Simulation summary

crystal & symmetry & system & functional & remark & result \\
\hline
an O vacancy with added 2 F near the interface of amorphous HfO2 on amorphous In2O3 & - & 5.4 Å into the amorphous HfO2 from interface 1 & HSE06 hybrid DFT & one site in one model; a nearby site is lower; a lower state of another sort isn't counted; a lower structure may be missing; not checked against measurements & binding energy of 2 F relative to free atoms (positive = bound), with the Fermi level at the valence band maximum of amorphous In$_2$O$_3$ 5.05 eV; binding energy of 2 F relative to free atoms (positive = bound), with the Fermi level at midgap of amorphous In$_2$O$_3$ 7.08 eV; energy released on binding 2 free F atoms, for E$_F$ = E$_{CBM}$ of amorphous In$_2$O$_3$ 9.12 eV \\
an isolated pair of neutral F and I atoms & - & lowest electronic state found, positive if the I end is positive & scalar-relativistic r²SCAN & - & dipole moment at a separation of 0.2 Å 3.91 D; dipole moment at a separation of 0.25 Å 3.28 D; dipole moment at a separation of 0.3 Å 4.42 D; dipole moment at a separation of 0.35 Å 2.79 D; dipole moment at a separation of 0.4 Å 2.37 D; dipole moment at a separation of 0.45 Å 2.63 D \\
a-InGaZnO (In:Ga:Zn = 1:3:2) & - & O atom (of a hydroxyl; neighbours Ga at 1.85 Å (which has 4 O), Zn at 2.12 Å (5 O); H at 0.968 Å; 0.97 Å from the defect) at interstitial H (charge +1; as a hydroxyl; nearest metals Ga at 2.4 Å, Zn at 2.5 Å, Zn at 2.8 Å, Zn at 2.9 Å and Zn at 2.9 Å) & LAK with a full core hole on r²SCAN geometries & such values missed their lab check; a learned potential made the glass & shift in the O K-edge absorption threshold with respect to the same atom without the defect 1.96 eV; shift in the center of gravity of the O K-edge absorption relative to the same atom without the defect 0.76 eV \\
single In atom adsorbed on clean InP(110) & - & - & r²SCAN+rVV10 & this method missed its lab check on metal adatoms & adsorption energy referenced to the isolated gas-phase atom (negative if bound) -2.117 eV \\
amorphous SiO2 with 4.1 OH per nm² & - & reaction O-[C5H15N2Si]* + Ru(EtCp)2 → O-Ru(EtCp)* + [C5H15N2Si]EtCp (Ru(EtCp)2 = bis(ethylcyclopentadienyl)ruthenium) at a full inhibitor layer of tris(dimethylamino)(methyl)silane (bound by SiMe(NMe2)3 + H* → SiC5H15N2* + C2H7N; 1.4 per nm²), less one molecule per cell,, 1.45 nm² cell, gas at 10 Pa & transition-state theory on HSE06-D3(BJ)//r²SCAN+rVV10 & not checked against measurements; from a constrained structure, not a true saddle; one patch of a glass that a learned potential made; the slab has a lower form; with estimated vibrations & log10 of the surface reaction rate constant relative to the adsorbed state, k in s⁻¹, T = 250 °C -39.8 \\
clean (100) surface of TiN & - & F atom (bonded to Ti of the surface) of the adsorbed product of the step MoF6 → MoF5* + F*, surface coverage 0.86 nm⁻² & r²SCAN+rVV10 & the program warned about the relaxation's electronic state; may be in another magnetic state; the product may have lower forms & F–Ti(surf) bond length 1.78 Å; vertical distance above the highest heavy atom of the adsorbate-free surface 2.0 Å \\
RP Ca$_2$TiO$_4$ & - & epitaxial (001) film, +2% in-plane biaxial strain, P42/ncm symmetry & HSE06 on r²SCAN+rVV10 geometries & not checked against measurements & calculated energy gap 3.73 eV \\
Sb_5 on fully CH$_3$-terminated Si(111) (one CH$_3$ on each top Si atom) & - & lowest in energy among the heaped or upright isomers & r²SCAN+rVV10 & - & minimum Sb–Sb distance within the cluster 2.80 Å; nearest-neighbour distance to surface H 3.23 Å; cluster net charge from Bader analysis 0.05 e; cluster-projected net spin moment, Hirshfeld scheme 1.0 μB; adhesion energy from a single-point free-cluster reference at the supported geometry (positive if bound) 0.50 eV \\
TiSi2 & Fddd & slip by 1/2[01-1] on (011), between atomic planes 2.08 Å apart, axes b < a < c & LDA on r²SCAN geometries & not checked against measurements & unstable stacking fault energy γ$_{usf}$ with relaxation only normal to the slip plane 2250 mJ/m² \\
aqueous Si-C hydrolysis of low-k OSG (cluster model Si(OSiH$_3$)$_2$(OH)-CH$_3$) & - & associative pathway in pure water, 3 extra explicit H2O & ωB97M-V/C-PCM//B3LYP-D4 & this method missed its lab check & ΔG of the reactant complex vs. separated reactants (25 °C) 18.4 kJ mol⁻¹; G(TS1) − ΣG(isolated reactants) at 25 °C (Si–O bond formation and 2 H transfers) 119.8 kJ mol⁻¹; G$_{rel}$ of the intermediate (adduct, 25 °C, separated reactants as reference) 116.9 kJ mol⁻¹; ΔG‡(TS2) with respect to the separated reactants for Si–C scission with H transfer at 25 °C 211.6 kJ mol⁻¹; Gibbs free energy change from the separated reactants to the product complex at 25 °C -69.1 kJ mol⁻¹ \\
B_Ga complexed with Sc_Ga at the (10$\bar{1}$0) wall between 180° domains in wurtzite-structured GaN & - & zigzag-type inversion domain wall (IDB*), charge 0, defect occupying (0.333, 0.667, 0) and (-0.333, 0.333, -0.5) of the non-polar reference cell, one per 99 Å² of wall & PBEsol on r²SCAN+rVV10 geometries & not checked against measurements & defect binding energy at the domain wall, where positive values favor binding 0.200 eV; absolute energy difference between the two domains 0.071 eV \\
gaseous SiClBr2I & - & name: dibromochloroiodosilane & binary-encounter-Bethe (BEB) theory on Hartree-Fock orbitals with an ωB97M-V threshold & not checked against measurements & total EI cross section (10 eV) 0.0102 Å²; total EI cross section (12 eV) 0.853 Å²; total EI cross section (15 eV) 3.51 Å²; total EI cross section (20 eV) 8.27 Å²; total EI cross section (30 eV) 13.9 Å²; total EI cross section (50 eV) 17.8 Å² \\